Simulation summary

Formula	System	Method	Result
Ru(PhEt)(chd) adsorbed on Ru(10-11)	PhEt: ethylbenzene, chd: 1,3-cyclohexadiene	rev-vdW-DF2	shortest C-Ru distance (adsorbate C, surface Ru) 2.20 Å; largest C-C bond length inside the adsorbate 1.54 Å; longest Ru-C bond length in the adsorbate 2.33 Å
CN adsorbed at the Ru/Si-terminated (110) face of CsCl-type RuSi	-	rev-vdW-DF2	shortest C-Ru distance (adsorbate C, surface Ru) 2.02 Å; shortest N-Ru distance (adsorbate N, surface Ru) 2.49 Å; intramolecular C–N bond length of the adsorbed species 1.19 Å
CH<sub>2</sub> adsorbed on the clean RuAl(110) surface	not dissociated, surface concentration 1.00E14 cm-2	vdW-DF2	shortest adsorbate–surface C–Ru distance 2.12 Å
1,3-dimethylimidazol-2-ylidene adsorbed on bare RuO2(110)	not dissociated, surface concentration 0.85E14 cm-2	vdW-DF2	shortest adsorbate–surface C–Ru distance 2.17 Å